1. the reaction Rh(CH2CHCH2)* + O* → Rh* + CH2CHCH2O* on Rh(111): rev-vdW-DF2 (remark: the saddle is only one stage's, and another may be higher; DFT didn't follow the whole path) Rh-C distance in the transition state (breaking bond) 2.17 Å, C-O distance in the transition state (forming bond) 1.97 Å, magnitude of the transition state's imaginary frequency (rigid slab) 393 cm-1, net Bader charge on the adsorbate in the transition state -0.59 e, zero-point correction to the forward barrier -0.07 eV